Computed values

compound	system	method	remark	result
(2×1)-reconstructed Ge(100) carrying one Br on every dimer atom	etch step (*Ge)GeBr3 + F(g) → *Ge• + GeBr3F(g) (F• breaking the last Ge-Ge back bond; once the site has reacted with 2 Br2), periodic surface cell, 1.28 nm² in area	r²SCAN+rVV10	includes the strain of a crowded layer	zero-point correction to the activation barrier from the adsorbed state 0.00 eV; ΔZPE of the transition state relative to the separated reactants 0.02 eV; ZPE correction to the adsorption energy before reaction 0.03 eV
gas-phase reaction Si(OCH3)3(CH2CH2CH3) + SiCl(OSiH3)3 → SiCl(OCH3)2(CH2CH2CH3) + Si(OCH3)(OSiH3)3	second reactant: a molecular model of a chloride; surface modeled: silica	PW6B95-D3(BJ)//ωB97X-D3(BJ)	not checked against measurements	ΔH_r(T = 298 K) -15.0 kJ/mol
the reaction Ti(CH3)2Cp2* → Ti(CH2)(CH3)Cp2* + H* on Si-terminated C54-TiSi2(111) precovered with 13.2 H per nm²	1.82 nm² cell	rev-vdW-DF2	this method missed its lab check on clean surfaces' barriers; the surface itself rearranges; the layer rearranges into a lower form than its reference; the layer has a lower arrangement that the search missed; the barrier may be too high, as the path starts above the reactants' lowest state; counts from the reactant's rearranged layer; the top may be too high, as its layer is in a higher form than the reactant's; the search may have missed a lower arrangement of the layer; may include a further rebuilding of the surface; only an estimate, as no saddle converged	forward activation barrier from the adsorbed reactant 2.08 eV
gaseous WO2	name: tungsten dioxide	binary-encounter-Bethe (BEB) theory on G0W0 levels//ωB97X-D3(BJ)	not checked against measurements; spin-contaminated	σ_max (total electron-impact ionization) 8.22 Å²; incident electron energy at maximum ionization cross section 80 eV